DFT results

PBEsol predicts that tetragonal Mo4Pd3Au (P4mm, #99) has a formation energy from the elements of -0.03 eV per atom.
r2SCAN gives Ta3Sb (Pm-3n) a formation energy from the elements of -0.16 eV per atom.
r2SCAN predicts that orthorhombic V9Hg2B16 (Immm, #71) has a formation energy from the elements of -0.66 eV per atom.
r2SCAN+rVV10 predicts that cubic Sc3Pt5Bi4 (P-43m, #215) has a formation energy from the elements of -0.69 eV per atom.